Compound; Symmetry; System; Method; Remark; Result
CrV8; I4/mmm, #139; -; GGA-PBEsol; -; cell volume per atom 12.7 Å^3/atom
IrMo2O6; P-3m1, #164; pressure: 10 GPa; HSE; not the ground state; theoretical energy gap 0.00 eV
β-MoMgO4; C2/m, #12; (001) plane strained biaxially by -2.25%, remaining dimensions unchanged; HSE; -; "⟨dNN⟩ 1.789 angstrom; shortest Mg–X distance (X in the first shell) 1.996 angstrom; maximum first-shell bond length around magnesium 2.133 angstrom"
AlWO4; Pmmm, #47; -; HSE; -; theoretical energy gap 0.00 eV